| Compound | Case | Theory | Remark | net Bader charge of the nitrogen atom in the ground state [e] | Bader charge on core-ionised N, counting the hole's positive charge [e] |
|---|---|---|---|---|---|
| θ-TaN(0001), with a full layer of NH in the places of the next N | surface N atom (bonded to 3 Ta, and to Hf of the adsorbate; level with the adsorbate-free surface's top heavy atom) beside the adsorbed product of the step N-H* + HfCl4 → N-HfCl3* + HCl, coverage 1.12 per nm² | r2SCAN on r2SCAN+rVV10 geometries | an idealized termination; the product may have lower forms | -1.51 | -1.31 |